r2SCAN on HSE06 geometries gives the (N<sub>O</sub>–Li<sub>i</sub>) defect complex in β-Ga<sub>2</sub>O<sub>3</sub> (charge +1, spin 1/2, on the O site with 3 Ga at a mean 1.87 Å, about C1 symmetry, nucleus: Ga with 3 O at 1.84 to 1.87 Å and 1 N at 1.89 Å, 1.89 Å from the atom with the most spin) a ⁶⁹Ga quadrupole coupling constant of 15.1 MHz and a spin density integrated over the atom's Voronoi cell of -0.003 electrons.
HSE06 predicts that the (F<sub>N</sub>–Mg<sub>Ga</sub>) defect complex in GaN (charge 0, spin 1/2, about C1 symmetry, nucleus: Ga with 3 N at 1.95 to 1.96 Å, with the most spin) (remark: this charge is never the stable one) has a ⁶⁹Ga quadrupole coupling constant of 24.0 MHz, an asymmetry of the EFG tensor of 0.09, a spin density integrated over the atom's Voronoi cell of 0.396 electrons, a l = 0 projected spin population in the atom's PAW sphere of 0.106 electrons, a PAW-sphere p spin population of the atom of 0.145 electrons and a N<sub>d</sub>↑ − N<sub>d</sub>↓ in the atom's PAW sphere of 0.004 electrons.